cadmium tin phosphide chalcopyrite, +2.25% shear, axes [001] and [100] | MACE-MPA-0 (machine-learned potential) | frequency of the lowest Γ-point optical mode (negative values denote imaginary frequencies) 52.24 cm^-1
Ag3SF2 in C2/m | HSE06 hybrid DFT | DOS near E_F (about ±0.4 eV) 0.201 states/eV per atom
strontium magnesium sulfide SrMg3S4 in P4/mmm | PET-OMat-S (machine-learned potential) | formation enthalpy -1.5 eV atom⁻¹
CaMg2PAs in P3m1 | PET-OMat-S (machine-learned potential) | K_0 52 GPa